DFT results

| Formula | Symmetry | Case | Theory | Remark | Gallium-69 contact hyperfine constant [MHz] | Axial hyperfine coupling constant b of ⁶⁹Ga (with A∥ = a + 2b) [MHz] |
|---|---|---|---|---|---|---|
| β-Ga2O3 | - | Cu dopant on a Ga site, charge +1, spin 3/2, on the Ga site with 6 O at a mean 2.00 Å, about Cs symmetry, nucleus: Ga with 4 O at 1.82 to 1.89 Å, 3.4 Å from the atom with the most spin, mean of 2 alike | DD-PBE0 on HSE06 geometries | the isotropic part lacks core polarization | -15.7 | 0.61 |
| GaN | - | As dopant on a Ga site, charge +1, spin 1/2, about C3v symmetry, nucleus: Ga with 4 N at 1.93 to 1.94 Å, 1.93 Å from the atom with the most spin, mean of 3 alike | DD-PBE0 on HSE06 geometries | this charge is never the stable one; the isotropic part lacks core polarization | -31.9 | 1.69 |
| monoclinic InGaZnO4 | #10 | N dopant on an O site, Ga and Zn ordered in rows, charge +1, spin 1, on the O site with 2 Ga and 2 Zn at a mean 1.99 Å, about Cs symmetry, nucleus: Ga with 4 O at 1.87 to 2.19 Å and 1 N at 1.95 Å, 1.95 Å from the atom with the most spin | DD-PBE0 on HSE06 geometries | this charge is never the stable one; the isotropic part lacks core polarization | -84.7 | 1.11 |